DFT results

Task: estimate the PBEsol result for α-Sn in Fd-3m (-0.5% biaxial strain in the (001) plane).
Answer: density of states within about 0.2 eV of the Fermi level 0.062 states/eV per atom, energy relative to the unstrained cell 0.445 meV/atom and mean in-plane stress, positive in tension -0.309 GPa

Q: What does PBE give for MnFe4Pt2Ni3 in P4mm?
A: The density of states within about 0.2 eV of the Fermi level is 0.800 states/eV per atom, the spin polarisation near the Fermi level is -49.73 % and the largest spin moment on one atom is 3.440 μB.

Task: estimate the LDA result for Nb2Te in P-3m1.
Answer: density of states within about 0.2 eV of the Fermi level 0.990 states/eV per atom

Task: estimate the PBEsol result for Ti2Mo3Ni in P3m1 (at 10 GPa).
Answer: density of states within about 0.2 eV of the Fermi level 1.099 states/eV per atom